cubic AuCuIn (F-43m) / PBE+SOC / density of states within about 0.2 eV of the Fermi level 0.392 states/eV per atom / mean Fermi velocity 10.73 10⁵ m/s
B2 MgAu (Pm-3m) / optB88-vdW / density of states within about 0.2 eV of the Fermi level 0.270 states/eV per atom / mean Fermi velocity 13.42 10⁵ m/s